First-principles data

polar orthorhombic (Pca21) HfO2 with La on 6.25% of the cation sites and compensating vacancies on 1.56% of the O sites, clamped to the polar phase's (001) plane at +1% biaxial strain, in its own lowest orientation, one quasi-random Hf30La2O63 cell
functional: DFT-PBEsol
remark: not checked against measurements
energy relative to the polar orthorhombic Pca2_1 film: -5.3 meV per formula unit

vacancy-compensated Sr-doped Hf₀.₅Zr₀.₅O₂ in the antipolar Pbca structure, 3.12% Sr on cation sites, 1.56% V_O on O sites, epitaxially strained to the (111) plane of the polar phase at +1% biaxial strain, in its own lowest-energy orientation, single Zr₁₆Hf₁₅SrO₆₃ SQS
functional: DFT (LDA)
remark: not checked against measurements
energy relative to the polar orthorhombic Pca2_1 film: -9.1 meV per formula unit

Pca2₁ ZrO₂ with 6.25% La on cation sites, compensated by vacancies on 1.56% of O sites, epitaxially strained to the (111) plane of the polar phase at -2% biaxial strain, in its own lowest-energy orientation, single Zr₃₀La₂O₆₃ SQS
functional: r²SCAN+rVV10
remark: not checked against measurements
energy relative to the polar orthorhombic Pca2_1 film: -0.7 meV per formula unit